Computed values

The (110) surface of Sc8Mn3ZnO16 [P-4m2] (alternative slab cut) was studied in DFT-r2SCAN (remark: may be polar), where its γ_surf equals 1.55 J/m².

The (100) surface of Be2RhNiTa2 [Cmcm] (without spin polarization) was studied in DFT-r2SCAN, where its γ_surf equals 2.68 J/m².

Within r2SCAN+rVV10, SrO [Pm-3m] is found to have a crystallographic density D_x of 5.84 g/cm³, an energy above the lowest-energy combination of other phases of 358 meV per atom and a cohesive energy of the solid of 5.08 eV atom⁻¹. Measurements on SrO (Fm-3m) find a cohesive energy of 239.8 kcal/mol (atomization energy per formula unit). Measurements on SrO (cubic, Fm-3m) find a density of 5.1 g/cm³ (298 K).

Zr4GaSb [P-6m2] was studied in DFT-r2SCAN, where its total magnetic moment per atom equals 0.00 μB per atom.

Within r2SCANh, Ta2Ga9Ca8FrSi6TeO42 [C2] is found to have a ΔH_f of -2.76 eV atom⁻¹.

Within r2SCAN+rVV10, HfCdN2 [R-3m] is found to have a cell volume per atom of 12.6 Å³ per atom.

Within DFT-PBEsol, the (111) surface of LiRhAl2 [Cmme] is found to have a γ_surf of 1.32 J/m².

Within r2SCAN+rVV10, the (110) surface of Co2LaB2C [I4/mmm] is found to have a γ_surf of 1.53 J/m².

Bi2Sr2O5 [Pnma] was studied in r2SCAN+rVV10, where its ΔH_f equals -2.18 eV atom⁻¹.

Within DFT-r2SCAN, CdLi2SiO4 [I-42m] is found to have a ΔH_f of -2.38 eV atom⁻¹.

CuSb [Cmcm] was studied in a learned potential, on a structure that the potential relaxed and DFT didn't, where its mean atomic volume of the structure optimised with a machine-learned potential and not with DFT equals 19.91 Å³ per atom, its ΔE_f with both energy and relaxation from an ML potential instead of DFT equals 0.092 eV atom⁻¹ and its MLIP energy above competing phases (MLIP-relaxed structure, no DFT relaxation) equals 132 meV per atom.

Ta6Zn3N4 [R-3m] was studied in DFT-r2SCAN, where its total magnetic moment per atom equals 0.00 μB per atom.

tetradymite (Bi2Te2S) was studied in rev-vdW-DF2, where its ΔH_f equals -0.30 eV atom⁻¹.

Ti2CrO5 [Cmcm] was studied in DFT-r2SCAN, where its ΔH_f equals -2.97 eV atom⁻¹.

Within r2SCAN+rVV10, PtRb2Se2 [Immm] is found to have a crystallographic density D_x of 6.06 g/cm³, an energy above the lowest-energy combination of other phases of -93 meV per atom and a cohesive energy of the solid of 3.69 eV atom⁻¹.

Within r2SCAN+rVV10, the (001) surface of PdPtRu2Te8 [P-1] is found to have a γ_surf of 0.67 J/m².